β-germanium nitride, neutral N vacancy defect (v_{N}) (site 2 of 2), 28-atom supercell; HSE06; calculated maximum gap around the Fermi energy: 2.174 eV; calculated E_LUMO − E_HOMO: 0.000 eV
Hf3TiO8 [Fmm2]; HSE06; calculated maximum gap around the Fermi energy: 5.051 eV; calculated E_LUMO − E_HOMO: 5.051 eV
NaBiF6 [Fm-3m], neutral Na vacancy, 32-atom cell; HSE06; calculated maximum gap around the Fermi energy: 4.299 eV; maximum spin magnetic moment on a single atom: 0.125 μ_B
Al4 As1 Sb3 [I-42m], neutral antisite Sb on the Al sublattice (Sb_{Al}), 32-atom supercell; r2SCAN; calculated maximum gap around the Fermi energy: 0.216 eV; calculated E_LUMO − E_HOMO: 0.048 eV
Ge2 Si1 Sn1 [I-42d]; LDA; calculated maximum gap around the Fermi energy: 0.430 eV; calculated E_LUMO − E_HOMO: 0.430 eV
InAlS3 [R-3], Cl substituting for S, 1 in 18; PBE (remark: doubtful: the moment doesn't fit the electron count, so bands are partly filled on this k-mesh); calculated maximum gap around the Fermi energy: 1.028 eV; calculated E_LUMO − E_HOMO: 0.000 eV
Mo2 Se1 Te3 [P21/m]; r2SCAN; calculated maximum gap around the Fermi energy: 0.755 eV; calculated E_LUMO − E_HOMO: 0.755 eV
S1 Se1 Te2 W2 [P3m1], As incorporated on the Te sublattice (As_{Te}) (site 2 of 2), 1/8 substitution; rev-vdW-DF2; calculated maximum gap around the Fermi energy: 0.370 eV; calculated E_LUMO − E_HOMO: 0.000 eV
Ca2 Cd1 I2 Mg1 N2 [Cmm2], neutral antisite Mg on the Ca sublattice (Mg_{Ca}), 32-atom supercell; HSE06@PBE; calculated maximum gap around the Fermi energy: 1.667 eV; calculated E_LUMO − E_HOMO: 1.667 eV
Ga4Se3S [P3m1], neutral Se vacancy (site 2 of 3), under -2.4% of biaxial strain in the (0001) plane, 32-atom cell; HSE06@PBE (remark: doubtful: the step to a band edge, which was taken from another method's bands, may not hold here); calculated maximum gap around the Fermi energy: 0.930 eV; calculated E_LUMO − E_HOMO: 0.930 eV
Ga3AlN4 [P3m1], neutral Al-on-Ga antisite (site 3 of 3), 32-atom cell; WC; calculated maximum gap around the Fermi energy: 2.694 eV; calculated E_LUMO − E_HOMO: 2.694 eV; vs observed: Al0.25Ga0.75N (alloy, amorphous): optical gap = 4.1 eV (film, from transmission cutoff near 300 nm, UV-visible transmission)
Cu6Hg3As4S12 [R3], neutral Hg-on-As antisite (site 2 of 2), 25-atom cell; PBE; calculated maximum gap around the Fermi energy: 0.351 eV; calculated E_LUMO − E_HOMO: 0.000 eV